Simulation summary

r2SCAN + spin-orbit coupling predicts that holes in Cs2Pt3S4 (Fmmm) has a largest ratio of power factor to scattering time at 300 K of 9.1 ×10¹⁰ W/(m K² s), a largest ratio of power factor to scattering time at 600 K of 12 ×10¹⁰ W/(m K² s) and a largest ratio of power factor to scattering time at 900 K of 11 ×10¹⁰ W/(m K² s).
DFT-r2SCAN gives tetragonal spinel LiZnNbO4 (P4322) an average on-site harmonic force constant for lithium of 53 N/m, an average on-site harmonic force constant for zinc of 163 N/m, an average on-site harmonic force constant for niobium of 523 N/m and an average on-site harmonic force constant for oxygen of 220 N/m.
r2SCAN+rVV10 gives ordered InAs0.5P0.5 (I-42d) a mean vibrational wavenumber of the In sublattice of 121 1/cm, a mean vibrational wavenumber of the As sublattice of 176 1/cm and a mean vibrational wavenumber of the P sublattice of 289 1/cm.
DFT-r2SCAN predicts that rock-salt MgSe (Fm-3m) has a temperature coefficient of the valence band edge at 300 K (fixed lattice) of 0.34 meV/K, a shift of the valence band top due to zero-point vibrations in a fixed cell of 98 meV and a valence band edge shift at 300 K (fixed lattice) of 162 meV.
r2SCAN + spin-orbit coupling predicts that holes in the valence band of X1-Lu2SiO5 (remark: The holes are so heavy that they may hop rather than move in bands, which the calculation assumes) has a S at carrier concentration 1e+18 cm⁻³ and T = 300 K of 734 μV/K, a S at carrier concentration 1e+19 cm⁻³ and T = 300 K of 536 μV/K, a S at carrier concentration 1e+20 cm⁻³ and T = 300 K of 337 μV/K and a S at carrier concentration 1e+21 cm⁻³ and T = 300 K of 137 μV/K.
DFT-r2SCAN gives La12Ni6Si (Im-3) an energy of the highest-frequency phonon mode of 20 meV.
r2SCAN + spin-orbit coupling predicts that conduction electrons in ordered Ba0.5Sr1.5Sn (Pmc21) (remark: The undoped crystal's own electrons and holes change the coefficient by 10 μV/K or more up to 10¹⁸ per cm³ at 600 K and up to 10¹⁹ at 900 K, and the second set's often at heavier doping and lower temperature too. Those values hang on the gap, and on giving electrons and holes the same relaxation time. r2SCAN usually makes a gap too narrow. HSE06 gives these bands a gap of 0.55 eV) has a S at carrier concentration 1e+18 cm⁻³ and T = 600 K of -354 μV/K, a S at carrier concentration 1e+19 cm⁻³ and T = 600 K of -246 μV/K, a S at carrier concentration 1e+20 cm⁻³ and T = 600 K of -116 μV/K and a S at carrier concentration 1e+21 cm⁻³ and T = 600 K of -66 μV/K.
HSE06 + spin-orbit coupling gives LiIrSn4 (I4/mcm) an intrinsic Saa(300 K) of -15 μV/K, an intrinsic Saa(600 K) of -23 μV/K, an intrinsic Saa(900 K) of -26 μV/K, a thermopower S (undoped, c direction, 300 K) of -24 μV/K, a thermopower S (undoped, c direction, 600 K) of -18 μV/K and a thermopower S (undoped, c direction, 900 K) of -9 μV/K.